At the r2SCAN level, LaIrSn in P-62m shows an interband contribution to ε2 at 0.5 eV of 56, an interband contribution to ε2 at 0.75 eV of 20, an interband contribution to ε2 at 1 eV of 21, an interband contribution to ε2 at 1.25 eV of 15, an interband contribution to ε2 at 1.5 eV of 18 and an interband contribution to ε2 at 2 eV of 20.